[rev-vdW-DF2] ScMgSe2I(100) surface (space group I-4m2), d_slab = 4.3 Å (remark: doubtful: it includes the strain energy of another functional's geometry): surface energy = 0.2 J/m²
[DFT (LDA)] C49 TiSi2 (space group Cmcm), (001) surface, 7.2 Å film (remark: doubtful: it includes the strain energy of another functional's geometry): surface energy = 2.0 J/m²
[DFT-PBE] CuNiRu(110) surface (space group I4mm), d_slab = 9.1 Å: surface energy = 2.2 J/m²
[MACE-MPA-0 (machine-learned potential)] WGeSi (space group Cmcm), (010) surface, 16.1 Å film: surface energy = 1.7 J/m²
[DFT-PBE] WRuO4 (space group Cmmm), (100) surface, 3.4 Å film: surface energy = 1.9 J/m²
[DFT-PBE] TaWN2 (space group P3m1), (11-20) surface, 4.6 Å film: surface energy = 1.3 J/m²
[DFT (LDA)] Pb2K2PSb(11-20) surface (space group P3m1), d_slab = 6.7 Å (remark: doubtful: it includes the strain energy of another functional's geometry): surface energy = 0.4 J/m²
[MACE-MPA-0 (machine-learned potential)] CoMnSb4(110) surface (space group P2/m), d_slab = 11.4 Å: surface energy = 0.7 J/m²
[DFT-PBEsol] SnHgTi2(110) surface (space group Pmmm), d_slab = 7.3 Å: surface energy = 1.3 J/m²
[DFT-PBE] cubic TaC(001) surface, d_slab = 8.9 Å (remark: doubtful: it includes the strain energy of another functional's geometry): surface energy = 1.6 J/m² [experiment: TaC (phase not stated): mean surface energy 1.29 J/m² (1373 K)]
[PBE+D3] GeSiO4(010) surface (space group Cmmm), d_slab = 6.1 Å (remark: doubtful: it includes the strain energy of another functional's geometry): surface energy = 1.0 J/m²
[WC] FeB-type HfSi(001) surface, d_slab = 15.6 Å (remark: doubtful: it includes the strain energy of another functional's geometry): surface energy = 2.6 J/m²
[PET-MAD-S 1.6 (machine-learned potential)] MoGe(10-10) surface (space group P6/mmm), d_slab = 15.6 Å: surface energy = 2.2 J/m²
[DFT-PBEsol] wurtzite MgTe(10-10) surface (space group P6_3mc), d_slab = 7.9 Å: surface energy = 0.3 J/m²
[SevenNet-0 (machine-learned potential)] Ag3Hg(111) surface (space group Pm-3m), d_slab = 7.1 Å: surface energy = 0.5 J/m²
[PET-MAD-S 1.6 (machine-learned potential)] B1 AlN(110) surface, d_slab = 21.5 Å: surface energy = 3.4 J/m²
[DFT-PBE] YSc5N6 (space group C2/m), (100) surface, 14.3 Å film (remark: doubtful: it includes the strain energy of another functional's geometry): surface energy = 2.9 J/m²
[MACE-MPA-0 (machine-learned potential)] AgRu3(110) surface (space group P4/mmm), d_slab = 5.7 Å: surface energy = 2.1 J/m²
[DFT-PBEsol] Mo3W2(100) surface (space group C2/m), d_slab = 6.4 Å: surface energy = 3.5 J/m²
[DFT-PBEsol] AlCu3(100) surface (space group Pmmn), d_slab = 4.2 Å: surface energy = 1.5 J/m²
[DFT (LDA)] hcp Au(0001) surface (space group P6_3/mmc), d_slab = 12.2 Å (remark: doubtful: it includes the strain energy of another functional's geometry): surface energy = 1.1 J/m² [experiment: Au (Fm-3m): mean surface energy 1.41 J/m² (near melting point)]
[DFT (LDA)] Al2PAs(11-20) surface (space group R3m), d_slab = 3.9 Å (remark: doubtful: it includes the strain energy of another functional's geometry): surface energy = 0.8 J/m²
[DFT-PBEsol] ZnCd3Se4(11-20) surface (space group P3m1), d_slab = 10.5 Å: surface energy = 0.3 J/m²
[DFT-PBE] Hf3CN2(001) surface (space group I4/mmm), d_slab = 20.7 Å: surface energy = 1.2 J/m²
[DFT-PBEsol] Zn5SSe4(100) surface (space group I-4m2), d_slab = 5.9 Å: surface energy = 0.5 J/m²
[DFT (LDA)] MgCsCl3(10-10) surface (space group P6_3/mmc), d_slab = 12.5 Å: surface energy = 0.2 J/m²
[DFT-PBE] Ga4Mo2Sc(101) surface (space group I4/mmm), d_slab = 12.3 Å (remark: doubtful: it includes the strain energy of another functional's geometry): surface energy = 1.2 J/m²
[PET-OMat-S (machine-learned potential)] VGaC2(11-20) surface (space group R3m), d_slab = 6.6 Å: surface energy = 1.7 J/m²
[DFT-PBEsol] SiGe2N4(010) surface (space group P2_1/m), d_slab = 4.5 Å: surface energy = 2.5 J/m²
[MACE-MPA-0 (machine-learned potential)] L12 FeNi3 (space group Pm-3m), (111) surface, 6.0 Å film: surface energy = 2.1 J/m²
[DFT-PBEsol] TiHfN(010) surface (space group Cmmm), d_slab = 11.2 Å: surface energy = 2.8 J/m²
[MS2] CuInSSe (space group P3m1), (11-20) surface, 6.0 Å film (remark: doubtful: it includes the strain energy of another functional's geometry): surface energy = 0.3 J/m²